Calculated properties

TaIr2Cu (space group I4/mmm), +1.6% biaxial strain in the (001) plane
functional: DFT (PBEsol)
minimum optical phonon frequency ω<sub>min</sub> at the Γ point (imaginary modes negative): 138.7 cm⁻¹

wurtzite MgTe, -2% axial strain in the [11-20] direction
functional: DFT (PBEsol)
minimum optical phonon frequency ω<sub>min</sub> at the Γ point (imaginary modes negative): 34.93 cm⁻¹
mean electronic dielectric constant ε<sub>∞</sub>: 5.605
static refractive index n(0) averaged over directions: 2.368

LaLuCu2O4 (space group P-3m1)
functional: DFT (r2SCAN)
minimum optical phonon frequency ω<sub>min</sub> at the Γ point (imaginary modes negative): 50.64 cm⁻¹

orthorhombic KAu<sub>2</sub>PSe<sub>4</sub> (space group I222)
functional: DFT (r2SCAN)
minimum optical phonon frequency ω<sub>min</sub> at the Γ point (imaginary modes negative): 19.63 cm⁻¹

tetragonal Nb<sub>8</sub>Ag (space group I4/mmm)
functional: GFN1-xTB (tight binding)
minimum optical phonon frequency ω<sub>min</sub> at the Γ point (imaginary modes negative): 59.99 cm⁻¹

SnGe2Si2 (space group Imm2)
functional: DFT (r2SCAN)
minimum optical phonon frequency ω<sub>min</sub> at the Γ point (imaginary modes negative): 56.27 cm⁻¹

triclinic CsGeSe<sub>3</sub> (space group P-1)
functional: DFT (r2SCAN)
minimum optical phonon frequency ω<sub>min</sub> at the Γ point (imaginary modes negative): 36.24 cm⁻¹
mean electronic dielectric constant ε<sub>∞</sub>: 5.339
static refractive index n(0) averaged over directions: 2.311

tetragonal TiNbAu (space group P4/nmm), pressurized to 4 GPa
functional: SevenNet-l3i5 (machine-learned potential)
minimum optical phonon frequency ω<sub>min</sub> at the Γ point (imaginary modes negative): 68.25 cm⁻¹

TiP2O6F2 (space group P-3m1), -1.5% biaxial strain in the (0001) plane
functional: HSE06+D3
minimum optical phonon frequency ω<sub>min</sub> at the Γ point (imaginary modes negative): -100.0 cm⁻¹

tetragonal NbCoGa<sub>2</sub> (space group P4/mmm), cell parameters taken from VCoGa<sub>2</sub>
functional: hybrid DFT (HSE06)
minimum optical phonon frequency ω<sub>min</sub> at the Γ point (imaginary modes negative): 147.6 cm⁻¹

rhombohedral Sn<sub>3</sub>Ge<sub>4</sub> (space group R-3m)
functional: PET-OMAD-S (machine-learned potential)
remark: metallic, and in good metals electrons carry most of the heat; the lattice part leaves out scattering by electrons, so may be too high
minimum optical phonon frequency ω<sub>min</sub> at the Γ point (imaginary modes negative): 22.05 cm⁻¹
directionally averaged lattice thermal conductivity κ<sub>L</sub> at 300 K: 10.46 W m⁻¹ K⁻¹
lattice thermal conductivity κ<sub>⊥</sub> (normal to c) at 300 K: 11.78 W m⁻¹ K⁻¹
lattice thermal conductivity parallel to c (300 K): 7.813 W m⁻¹ K⁻¹
mean κ<sub>lat</sub> of the monoisotopic crystal at T = 300 K: 11.03 W m⁻¹ K⁻¹

antiperovskite Gd<sub>3</sub>AlC, -1.2% isotropic strain within the (001) plane
functional: DFT (PBEsol)
minimum optical phonon frequency ω<sub>min</sub> at the Γ point (imaginary modes negative): 50.20 cm⁻¹